The (110) surface of MgNb2Rh3 [P4/mmm, tetragonal] (8.3 Å film) was studied in BEEF-vdW, where its density of states within about 0.2 eV of the Fermi level equals 0.863 states/eV per atom. Within DFT-PBEsol, the (110) surface of inverse Heusler Mn2CoGe (6.0 Å film) (remark: doubtful) is found to have a density of states within about 0.2 eV of the Fermi level of 1.070 states/eV per atom and a largest spin moment on one atom of 2.850 μB. The (001) surface of CrCo2 [Cmcm, orthorhombic] (9.8 Å film) was studied in DFT-r2SCAN (remark: doubtful), where its density of states within about 0.2 eV of the Fermi level equals 0.979 states/eV per atom, its spin polarisation near the Fermi level equals -28.40 % and its largest spin moment on one atom equals 2.986 μB. Within DFT-HSE06, the (100) surface of CaFeCoC2 [I-4m2, tetragonal] (8.5 Å film) is found to have a density of states within about 0.2 eV of the Fermi level of 0.225 states/eV per atom. The (100) surface of WPtCu [P4/nmm] (6.9 Å film) was studied in DFT (LDA), where its density of states within about 0.2 eV of the Fermi level equals 0.670 states/eV per atom. Within r²SCAN+rVV10, the (010) surface of VW2GeSi5 [Fmm2, orthorhombic] (13.6 Å film) is found to have a density of states within about 0.2 eV of the Fermi level of 0.506 states/eV per atom. La3Bi7 [Cmmm] was studied in HISS, where its density of states within about 0.2 eV of the Fermi level equals 0.434 states/eV per atom. Ni5CuAl4 [P4/mmm, tetragonal] was studied in DFT-PBEsol (remark: doubtful), where its density of states within about 0.2 eV of the Fermi level equals 0.493 states/eV per atom. The (110) surface of MgTaIr2 [P4/mmm, tetragonal] (8.5 Å film) was studied in vdW-DF3-opt1, where its density of states within about 0.2 eV of the Fermi level equals 0.599 states/eV per atom. The (100) surface of La2Cr2CSi2 [I4/mmm] (7.9 Å film) was studied in DFT-PBEsol, where its density of states within about 0.2 eV of the Fermi level equals 0.811 states/eV per atom, its spin polarisation near the Fermi level equals 10.26 % and its largest spin moment on one atom equals 1.381 μB. Within DFT-r2SCAN, a (010) film of VRh5 (about 11 Å thick, with Ru for the outermost Rh) is found to have a density of states within about 0.2 eV of the Fermi level of 1.047 states/eV per atom. Within DFT-HSE06, the (10-11) surface of Co2ZnSn4 [R-3m, rhombohedral] (7.2 Å film) is found to have a density of states within about 0.2 eV of the Fermi level of 0.448 states/eV per atom. The (100) surface of Fe7Si [I4/mmm, tetragonal] (5.9 Å film) was studied in DFT (LDA), where its density of states within about 0.2 eV of the Fermi level equals 1.110 states/eV per atom, its spin polarisation near the Fermi level equals -9.91 % and its largest spin moment on one atom equals 2.375 μB. The (010) surface of TaMo [C2/m, monoclinic] (6.8 Å film) was studied in DFT-PBEsol, where its density of states within about 0.2 eV of the Fermi level equals 1.073 states/eV per atom. The (110) surface of Heusler ErPd2Sn (4.7 Å film) was studied in DFT-PBEsol, where its density of states within about 0.2 eV of the Fermi level equals 2.429 states/eV per atom, its spin polarisation near the Fermi level equals -76.70 % and its largest spin moment on one atom equals 2.429 μB. Within DFT-PBEsol, the (0001) surface of VRh3 [P63/mmc] (8.5 Å film) is found to have a density of states within about 0.2 eV of the Fermi level of 1.147 states/eV per atom. The (101) surface of Pt4NiAg [P4/mmm] (8.0 Å film) was studied in DFT-r2SCAN, where its density of states within about 0.2 eV of the Fermi level equals 0.805 states/eV per atom, its spin polarisation near the Fermi level equals -15.99 % and its largest spin moment on one atom equals 1.234 μB. Within HSE12s, TaCrAlC [P-6m2] is found to have a density of states within about 0.2 eV of the Fermi level of 0.267 states/eV per atom, a spin polarisation near the Fermi level of 44.48 % and a largest spin moment on one atom of 2.503 μB. A film, in (100) orientation, of CaRuSn (about 9 Å thick (on the ordered crystal's own axes), with Cd for the outermost Ca) was studied in rev-vdW-DF2 (remark: doubtful: a label or description may not fit the structure that was computed), where its density of states within about 0.2 eV of the Fermi level equals 0.872 states/eV per atom. The (110) surface of Sc2Hf2N3 [C2/m] (9.1 Å film) was studied in HISS, where its density of states within about 0.2 eV of the Fermi level equals 0.422 states/eV per atom. Within MS-PBEl, a film, in (001) orientation, of VW (about 9 Å thick ({110} on the underlying cubic axes)) is found to have a density of states within about 0.2 eV of the Fermi level of 0.870 states/eV per atom. Within DFT-r2SCAN, the (0001) surface of Ag3InGa3 [P6_3/mmc, hexagonal] (11.9 Å film) (remark: doubtful) is found to have a density of states within about 0.2 eV of the Fermi level of 0.436 states/eV per atom. Hf5NbRh4 [P4/mmm, tetragonal] was studied in vdW-DF2, where its density of states within about 0.2 eV of the Fermi level equals 0.775 states/eV per atom. A film, in (100) orientation, of RhCo2Pt (about 7 Å thick, with Ni for the outermost Co) was studied in DFT-PBEsol, where its density of states within about 0.2 eV of the Fermi level equals 1.581 states/eV per atom, its spin polarisation near the Fermi level equals -29.52 % and its largest spin moment on one atom equals 1.896 μB.